We ran PBEsol+D3(BJ) on a (100) slab of tetragonal Na2TlPO4 (I-42m, no. 121) (11.2 Å thick) and found that its E_vac − E_CBM is 2.97 eV. When neutral antisite aluminum on the niobium sublattice (Al_Nb) in tetragonal NbAuAl2 (P4/mmm, no. 123) (calculated in a cell of 32 atoms) is calculated with WC, the density of states within about 0.4 eV of the Fermi energy is 0.429 states/eV per atom. We ran DFT-LDA on orthorhombic BaSr3Zn8Al2Sn6 (Fmm2, no. 42) (remark: doubtful) and found that its density of states within about 0.4 eV of the Fermi energy is 0.239 states/eV per atom. When InAl3As3Sb (R3m) is calculated with evGW0@PBEsol, the computed widest gap in the density of states around EF is 1.148 eV and the computed HOMO-LUMO energy gap ΔEHL is 1.148 eV. We ran HSE on tetragonal Co5Ga4Al (P4/mmm, no. 123) and found that its density of states within about 0.2 eV of the Fermi energy is 0.251 states/eV per atom. When Ca3Ga4Si2 (C2/m) is calculated with DFT-LDA, the computed band gap Eg is 0.00 eV. When potassium incorporated on the cesium sublattice (K_Cs) in tetragonal CsZn4P3 (P4/mmm, no. 123) (1 out of 4) is calculated with GGA-PBEsol, the computed HOMO-LUMO energy gap ΔEHL is 0.056 eV. We ran PET-OMat-S (machine-learned potential) on a (101) slab of tetragonal CoCuSn4 (P4/mmm, no. 123) (10.8 Å thick) and found that its surface energy is 0.47 J/m². When the (001) surface of KZrF5 (Immm) (4.6 Å film) is calculated with r²SCAN, the VBM depth below vacuum is 9.53 eV. We ran r²SCAN on a (001) slab of orthorhombic ZrNiGe (Pnma, no. 62) (3.6 Å thick) and found that its surface energy is 2.13 J/m². When the (11-20) surface of Ga3AlP2Sb2 (P3m1) (10.2 Å film) is calculated with GGA-PBEsol, the E_vac − E_CBM is 4.03 eV. We ran TM on trigonal SrLa2 (P-3m1, no. 164) and found that its density of states within about 0.2 eV of the Fermi energy is 1.510 states/eV per atom and its mean Fermi speed is 2.242 10⁵ m/s.